Compound & Symmetry & Method & N(E$_F$) [per eV per atom] \\
\hline
MgCuAl & Fmmm & DFT-r2SCAN & 0.25 \\
manganese indium tin selenide MnInSn$_2$Se$_5$ & #36 & r2SCAN+rVV10 & 0.15 \\
YMg2Pd4Zn & R-3m & DFT-r2SCAN & 0.42 \\
Y2Cu2Ag & P4/mbm & DFT-r2SCAN & 0.85 \\
copper vanadium selenide CuV$_4$Se$_8$ & #216 & DFT-r2SCAN & 0.57 \\
intermetallic Ca$_2$Pd$_2$Au & #15 & DFT-r2SCAN & 0.26 \\
barium nickel silicide BaNiSi & #62 & DFT-r2SCAN & 0.64 \\
intermetallic Ba$_2$Pt$_3$AuGa$_4$ & #115 & DFT-r2SCAN & 0.53 \\
intermetallic Fe$_4$ZnAl$_5$ & #47 & DFT-r2SCAN & 0.33 \\
Ca2CuSb2 & Cmc21 & r2SCAN+rVV10 & 0.51 \\
chromium arsenide Cr$_2$As & #129 & DFT-r2SCAN & 0.49 \\
intermetallic Cu$_2$Au$_4$Al & #139 & DFT-r2SCAN & 0.30 \\
intermetallic Mg$_3$Pd$_2$Ga$_7$ & #15 & DFT-r2SCAN & 0.26 \\
intermetallic HfCo$_5$Al$_4$ & #123 & DFT-r2SCAN & 0.26 \\
Hf3NiPt2Zn3 & P-62m & DFT-r2SCAN & 0.56 \\
La2RuAgGa & P21/m & DFT-r2SCAN & 0.60 \\
intermetallic SrCa$_2$Al$_4$ & #71 & DFT-r2SCAN & 0.49 \\
intermetallic PtAg$_5$Au$_4$ & #123 & DFT-r2SCAN & 0.28 \\
HfCo4Cu & F-43m & DFT-r2SCAN & 1.02 \\
intermetallic V$_2$Rh$_9$Ir & #123 & DFT-r2SCAN & 0.97 \\
Ca3Pd4Ga4 & I-43m & DFT-r2SCAN & 0.24 \\
intermetallic Ga$_7$Sn & #139 & DFT-r2SCAN & 0.37 \\
intermetallic Sc$_3$Pt$_4$In$_4$ & #71 & DFT-r2SCAN & 0.34 \\
tantalum vanadium silicide TaVSi & #129 & DFT-r2SCAN & 0.50 \\
La2InN & Cmcm & DFT-r2SCAN & 0.56 \\
YMg3Cu & I4mm & DFT-r2SCAN & 0.61 \\
intermetallic Ag$_2$Au$_4$In & #139 & DFT-r2SCAN & 0.29 \\
intermetallic Ta$_2$FePd & #123 & DFT-r2SCAN & 0.58 \\
Sn$_3$PSe$_2$ & #139 & r2SCAN+rVV10 & 0.35 \\
intermetallic La$_3$Ni$_2$Ga$_4$ & #12 & DFT-r2SCAN & 0.42 \\
nickel scandium tin oxide Ni$_2$ScSnO$_6$ & #146 & r2SCAN+U & 0.19 \\
calcium rhodium silicide Ca$_2$Rh$_2$Si & #15 & DFT-r2SCAN & 0.50 \\